DFT results

Q: What does r2SCAN meta-GGA give for Ti3NbMo2Al4 (P1)?
A: The mean distance from Nb to its 14 nearest neighbours is 2.940 Å.

Task: estimate the r2SCAN meta-GGA result for Nb5VIrAu (Pmm2).
Answer: mean distance from Nb to its 14 nearest neighbours 2.979 Å